Computed values

Calculations on orthorhombic tantalum monoarsenide (TaAs) in #63 with r²SCAN yield a density of states N(E) averaged over approximately EF ± 0.4 eV of 0.446 states/eV per atom, a modulus of rigidity (Hill average) of 97.09 GPa, a Hill Young's modulus EH of 247.2 GPa, a νH of 0.273, a longitudinal acoustic velocity (polycrystalline average) of 4.986 km/s and a polycrystalline transverse sound velocity of 2.786 km/s.